Calculated properties

rigid-ion Morse (force field) predicts that SnTiBa$_2$O$_6$ (P4mm, No. 99) (+3% uniaxial strain along [110], other dimensions held) (remark: doubtful) has a strain energy of 8.296 meV atom⁻¹ and a uniaxial stress σ (positive in tension) of 6.265 GPa.
MACE-MPA-0 (machine-learned potential) gives HfTaMoC3 (P3m1) (+3% shear strain between [1-100] and [11-20]) a strain energy of 5.902 meV atom⁻¹ and a shear component of the stress tensor of 5.571 GPa.
EAM (force field) predicts that Co$_8$WTaTi$_2$ (R3m, No. 160) (-1% biaxial strain in the (0001) plane) has a strain energy of 2.606 meV atom⁻¹ and an avg. in-plane stress (+ = tension) of -3.278 GPa.
SevenNet-l3i5 (machine-learned potential) predicts that Ni9GaAl2 (P4/mmm) (+1% uniaxial strain along [100]) has a strain energy of 0.411 meV atom⁻¹ and a uniaxial stress σ (positive in tension) of 1.177 GPa.
CHGNet 0.3.0 (machine-learned potential) gives a freestanding sheet of NbSSe (+3% uniaxial strain in its plane, at right angles to a shortest lattice vector) a strain energy of 3.082 meV atom⁻¹ and a uniaxial stress (tension positive) of 1.055 N/m.
PET-OMat-S (machine-learned potential) predicts that NiFeB (Ima2, No. 46) (+2.4% uniaxial strain along [010]) has a strain energy of 4.347 meV atom⁻¹ and a uniaxial stress σ (positive in tension) of 6.348 GPa.
PET-OMat-S (machine-learned potential) gives a freestanding sheet of CrFeO$_4$ (+1.5% uniaxial strain in its plane, at right angles to a shortest lattice vector) a strain energy of 0.660 meV atom⁻¹ and a uniaxial stress (tension positive) of 0.230 N/m.
PBE+D3 predicts that 3C-SiC (F-43m) (-2% biaxial strain in the (001) plane) has a strain energy of 11.90 meV atom⁻¹ and an avg. in-plane stress (+ = tension) of -9.269 GPa.
PET-OMat-S (machine-learned potential) gives ZnAg$_2$C$_4$N$_4$S$_4$ (C2/c, No. 15) (+1.5% uniaxial strain along [100], other dimensions held) a strain energy of 0.439 meV atom⁻¹ and a uniaxial stress σ (positive in tension) of 0.405 GPa.
DFT-PBEsol predicts that a freestanding sheet of ordered SnS$_{0.75}$Se$_{0.25}$ (+0.75% biaxial strain in its plane) has a strain energy of 0.770 meV atom⁻¹ and an avg. in-plane σ$_{2D}$ (tension > 0) of 0.806 N/m.
PBE+D3(BJ) gives Nb2WMoS8 (Cm) (-1.5% uniaxial strain along [001]) a strain energy of 2.658 meV atom⁻¹ and a uniaxial stress σ (positive in tension) of -2.988 GPa.
DFT (r2SCAN) predicts that Cu$_3$Zn$_2$Ca (Cmmm, No. 65) (-1.5% uniaxial strain along [100]) has a strain energy of 1.044 meV atom⁻¹ and a uniaxial stress σ (positive in tension) of -1.436 GPa.
DFT-PBE predicts that Pd$_2$AuAgLi$_2$O$_4$ (Pmm2, No. 25) (-1% biaxial strain in the (100) plane) has a strain energy of 1.344 meV atom⁻¹ and an avg. in-plane stress (+ = tension) of -1.427 GPa.
DFT-PBEsol predicts that Ge$_2$SiN$_4$ (I-42d, No. 122) (-2.4% biaxial strain in the (001) plane) has a strain energy of 10.82 meV atom⁻¹ and an avg. in-plane stress (+ = tension) of -6.185 GPa.
DFT (r2SCAN) gives SrNa$_2$GeS$_4$ (I-42m, No. 121) (-3% uniaxial strain along [001]) a strain energy of 3.887 meV atom⁻¹ and a uniaxial stress σ (positive in tension) of -1.713 GPa.
rigid-ion Morse (force field) gives ZrMnO$_3$ (R3c, No. 161) (-2% biaxial strain in the (0001) plane) a strain energy of 8.357 meV atom⁻¹ and an avg. in-plane stress (+ = tension) of -5.480 GPa.
SevenNet-0 (machine-learned potential) gives a freestanding sheet of NbVS$_4$ (+4% biaxial strain in its plane) a strain energy of 30.15 meV atom⁻¹ and an avg. in-plane σ$_{2D}$ (tension > 0) of 3.209 N/m.
PET-OMat-S (machine-learned potential) predicts that Ti$_8$C$_5$ (R-3m, No. 166) (+1% biaxial strain in the (11-20) plane) has a strain energy of 2.795 meV atom⁻¹ and an avg. in-plane stress (+ = tension) of 3.576 GPa.
MACE-MPA-0 (machine-learned potential) gives SnCdO$_3$ (R32, No. 155) (+1.5% biaxial strain in the (0001) plane) a strain energy of 5.043 meV atom⁻¹ and an avg. in-plane stress (+ = tension) of 4.012 GPa.
DFT-PBEsol gives ordered Hf$_{0.625}$Zr$_{0.375}$N (Cm, No. 8) (-1% uniaxial strain along [010]) (remark: doubtful) a strain energy of 1.396 meV atom⁻¹.
PET-OMAD-S (machine-learned potential) gives ordered Si$_{0.5}$Ge$_{0.25}$Sn$_{0.25}$ (P-4m2, No. 115) (+1.6% uniaxial strain along [110]) a strain energy of 1.351 meV atom⁻¹ and a uniaxial stress σ (positive in tension) of 1.148 GPa.
MEAM (force field) predicts that Pt2Mo-type Ni$_2$V (-1% uniaxial strain along [100]) (remark: doubtful: it relaxed to a cell whose proportions differ from the given one's by over 8%) has a strain energy of 0.692 meV atom⁻¹ and a uniaxial stress σ (positive in tension) of -1.902 GPa.
PET-OMat-S (machine-learned potential) gives In2Ga2AlAs5 (R3m) (+1% uniaxial strain along [11-20]) a strain energy of 0.627 meV atom⁻¹ and a uniaxial stress σ (positive in tension) of 0.772 GPa.
GFN1-xTB (tight binding) predicts that ordered GaAs$_{0.8}$Sb$_{0.2}$ (Imm2, No. 44) (+1.5% biaxial strain in the (010) plane, other dimensions held) has a strain energy of 4.452 meV atom⁻¹ and an avg. in-plane stress (+ = tension) of 1.831 GPa.